Calculated properties

When CrTiCN (No. 123) is calculated with DFT-PBEsol (remark: not the ground state), the magnetic moment is 0.49 μB/atom. We ran DFT-PBEsol on MoFeAl6 (C2/m) (+1.2% biaxial strain in the (100) plane) and found that its mean atomic volume is 14.4 Å3/atom. When TiNiCuAl (P4mm) is calculated with DFT-PBE, the magnetic moment is 0.16 μB/atom. When SrAg₂Si₂ (No. 139) (+1% biaxial strain in the (001) plane) is calculated with DFT-PBEsol (remark: without LO-TO splitting), the ω_max(Γ) is 397 cm^-1. We ran DFT-PBE on Hf₂HgN₂ (No. 99) and found that its mean atomic volume is 19.3 Å3/atom. We ran DFT-PBEsol on Sc₂InN₃ (No. 12) and found that its unit cell dimension a is 10.56 Å, its b-axis lattice constant is 3.221 Å, its unit cell dimension c is 9.077 Å, its ρ is 5.859 g/cm^3, its mean NN distance is 2.230 Å and its β (conventional cell) is 115.0 degrees. We ran DFT-r2SCAN on IrCu₂Al₆ (No. 10) (at 8 GPa) and found that its longest Al–neighbour distance in the first coordination sphere is 2.931 Å and its volume strain εV is -5.870 %. We ran DFT-PBE on TlAlNP (No. 160) and found that its electronic density of states near the Fermi level (within about 0.2 eV) is 0.372 states/eV per atom and its mean Fermi velocity ⟨vF⟩ is 5.712 10⁵ m/s.